rev-vdW-DF2 predicts that an ordered monolayer of the carboxylic acid C13H10O2 (R-COOH → RCOO* + ½ H2, R = biphenyl-4-yl) on clean Rh(111) (3.22 molecules/nm², 1 per cell) (remark: this kind of calculation missed its lab check) has a d$_{SAM}$ (top uncoated-surface atom to top adsorbate atom, excl. H) of 9.3 Å.